Calculated properties

We ran r2SCAN+rVV10 on VCo7 (P-6m2) (remark: doubtful) and found that its mean density of states in a window of roughly ±0.2 eV centred on EF is 0.782 states/eV per atom, its spin polarisation of the electronic states near the Fermi level is -62.03 % and its maximum spin magnetic moment on a single atom is 1.880 μB.

We ran HSE06 on monoclinic Hf2Mo (C2/m, no. 12) and found that its mean density of states in a window of roughly ±0.2 eV centred on EF is 0.594 states/eV per atom.